[r2SCAN+D3(BJ)] Hf3ZrSe4Te4 in P3m1, P substituting for Te (site 2 of 4), 1 in 12: density of states within about 0.4 eV of the Fermi level = 0.167 states/eV per atom
[vdW-DF] monoclinic RbAg₂AuSe₂ in C2/m, no. 12 (remark: doubtful: it relaxed to a cell whose proportions differ from the given one's by over 8%): longitudinal speed of sound in a polycrystal = 2.321 km/s, transverse speed of sound in a polycrystal = 1.278 km/s, elastic Debye temperature = 134.4 K